Computed values

crystal	symmetry	functional	proportion of κ_lat due to intermode phonon tunnelling at 300 K (Boltzmann transport, r²SCAN+U) [%]	mean fractional linewidth ⟨Γ/ω⟩ at T = 300 K from the r2SCAN+U phonon Boltzmann equation [%]
Cs4KNiO4	Pbca	Boltzmann equation in r²SCAN+U	53.86	6.53